| Compound | Space group | System | Theory | Remark | Result |
|---|---|---|---|---|---|
| B8N3P4As | Pmm2 | Ge substituting for B (site 1 of 6), 1/32 substitution | r2SCAN+rVV10 | - | net spin magnetic moment per cell 1 μB; max. atomic spin moment ms 0.169 μB |
| AlH3 | Cmcm | Zn substituting for Al (site 1 of 2), 1 in 18 | LDA | doubtful: the moment doesn't fit the electron count, so bands are partly filled on this k-mesh | net spin magnetic moment per cell 0.545 μB; max. atomic spin moment ms 0.039 μB |
| K2SO3 | P-3m1 | Cl substituting for O, 1/18 substitution | PBEsol | - | net spin magnetic moment per cell 1 μB; max. atomic spin moment ms 0.173 μB |
| ZnRa2TeO6 | Fm-3m | neutral Ra-site vacancy, 30-atom supercell | r2SCAN | - | net spin magnetic moment per cell 1.998 μB; max. atomic spin moment ms 0.183 μB |
| L10 NiFe | P4/mmm | Pb substituting for Fe, 1 in 16 | PBEsol | doubtful | net spin magnetic moment per cell 47.81 μB |
| wurtzite ZnO | P63mc | Pt substituting for Zn, 1 in 18 | r2SCAN+rVV10 | - | net spin magnetic moment per cell 2 μB; max. atomic spin moment ms 1.042 μB |
| Al2GaBAs4 | Pmm2 | neutral antisite As on the Al sublattice, 64-atom supercell | PBEsol | doubtful | net spin magnetic moment per cell 0.208 μB; max. atomic spin moment ms 0.020 μB |
| Ga4CaO7 | C2/c | Nb substituting for Ca, 1/4 substitution | r2SCAN+rVV10 | doubtful: the moment doesn't fit the electron count, so bands are partly filled on this k-mesh | net spin magnetic moment per cell 2.037 μB; max. atomic spin moment ms 1.194 μB |
| BaOsCoO6 | P312 | neutral Os interstitial, 27-atom cell | r2SCAN | - | net spin magnetic moment per cell 3 μB |
| 2H-ZnSe | - | Ta substituting for Zn, doped with 4.17% tantalum | r2SCAN+rVV10 | doubtful: the moment doesn't fit the electron count, so bands are partly filled on this k-mesh | net spin magnetic moment per cell 2.75 μB; max. atomic spin moment ms 1.458 μB |
| Al4ZnGeN6 | Cm | neutral Al-site vacancy (site 1 of 2), 36-atom supercell | r2SCAN | - | net spin magnetic moment per cell 3 μB; max. atomic spin moment ms 0.617 μB |
| B3 MgSe | - | Cr substituting for Mg, doped with 6.25% chromium | r2SCAN | - | net spin magnetic moment per cell 4 μB; max. atomic spin moment ms 3.664 μB |
| MnCO3 | P2/c | neutral C vacancy, 40-atom cell | r2SCAN | not the ground state | net spin magnetic moment per cell 36 μB; max. atomic spin moment ms 4.452 μB |
| ordered Mg0.25Cd0.75Te | Pm | neutral Cd-site vacancy (site 1 of 3), 32-atom supercell | PBEsol | doubtful: the moment doesn't fit the electron count, so bands are partly filled on this k-mesh | net spin magnetic moment per cell 1.053 μB; max. atomic spin moment ms 0.131 μB |
| La2Si2O7 | C2/m | F substituting for O (site 1 of 3), 1/21 substitution | WC | doubtful: the run may have ended in a false, metastable or unconverged electronic or spin state | net spin magnetic moment per cell 0.000 μB; max. atomic spin moment ms 0.000 μB |
| ordered W0.5Mo0.5S1.5Se0.5 | P-6m2 | vanadium substituting for W (site 2 of 2), 1/6 substitution | HSE06+D3(BJ) | doubtful | net spin magnetic moment per cell 0.500 μB; max. atomic spin moment ms 0.478 μB |
| UK2O4 | I4/mmm | Pu substituting for U, 1/5 substitution | PBEsol | - | net spin magnetic moment per cell 2 μB |
| AlTl2NaF6 | Fm-3m | Zn substituting for Tl, 1/8 substitution | LDA | - | net spin magnetic moment per cell 1 μB; max. atomic spin moment ms 0.610 μB |
| CaSiN2 | I-42d | neutral Ca vacancy, 64-atom cell | MGGAC | - | net spin magnetic moment per cell 2 μB; max. atomic spin moment ms 0.148 μB |
| AlIn6Sb7 | Cm | Pb substituting for In (site 4 of 6), 1/18 substitution | HSEsol | doubtful | net spin magnetic moment per cell 0.500 μB; max. atomic spin moment ms 0.049 μB |
| MnBaP2S8 | P-3 | As substituting for P, 1/6 substitution | SOGGA | - | net spin magnetic moment per cell 8.994 μB; max. atomic spin moment ms 2.772 μB |
| CaIn2TiO6 | R3 | neutral Ti-on-In antisite (site 1 of 2), 40-atom cell | OFR2 | - | net spin magnetic moment per cell 0.923 μB; max. atomic spin moment ms 0.189 μB |
| hexagonal La2O3 | - | Ge substituting for O (6-fold site), 1/18 substitution | DD-RSH-CAM | - | net spin magnetic moment per cell 2 μB |
| HgB4O7 | Pmn21 | neutral Hg vacancy, 48-atom cell | LDA | - | net spin magnetic moment per cell 2 μB; max. atomic spin moment ms 0.311 μB |
| K3BAs2 | C2/c | S substituting for As, 1/8 substitution | PBEsol | - | net spin magnetic moment per cell 0.997 μB; max. atomic spin moment ms 0.167 μB |
| SrO2 | Cmcm | Bi substituting for Sr, 1/12 substitution | AM05 | - | net spin magnetic moment per cell 1 μB; max. atomic spin moment ms 0.315 μB |
| ordered Mg0.4Cd0.6Se0.4Te0.6 | I-4m2 | Na substituting for Mg, 1/6 substitution | r2SCAN | doubtful | net spin magnetic moment per cell 0.243 μB; max. atomic spin moment ms 0.045 μB |
| Rb2P3 | Fmmm | neutral Rb-site vacancy (10-fold site), 30-atom supercell | PBEsol | doubtful | net spin magnetic moment per cell 0.368 μB; max. atomic spin moment ms 0.028 μB |
| ZrAgYS4 | Imma | Bi substituting for S (next to 1 Ag, 2 Y and 1 Zr), 1/16 substitution | r2SCAN+D3(BJ)-ATM | doubtful | net spin magnetic moment per cell 0.333 μB; max. atomic spin moment ms 0.114 μB |
| Mg2Si2PAs3 | C2 | Ge substituting for P, 1 in 4 | r2SCAN | - | net spin magnetic moment per cell 1 μB; max. atomic spin moment ms 0.247 μB |
| PtK2C6N6 | P-31m | Al substituting for C, 1/18 substitution | TASK | - | net spin magnetic moment per cell 1 μB; max. atomic spin moment ms 0.710 μB |
| V3O7 | Pmmn | neutral vanadium-site vacancy (8-fold site), 40-atom supercell | MS1 | - | net spin magnetic moment per cell 0.999 μB; max. atomic spin moment ms 0.727 μB |